| Compound | Symmetry | Case | Theory | Remark | Volume [Å^3/atom] |
|---|---|---|---|---|---|
| Li4PdCdPb2 | No. 160 | - | PET-OMAD-S (machine-learned potential) | - | 18 |
| SnZnO2 | No. 99 | at 6 GPa | DFT-LDA | doubtful: it relaxed to a cell whose proportions differ from the given one's by over 8% | 14 |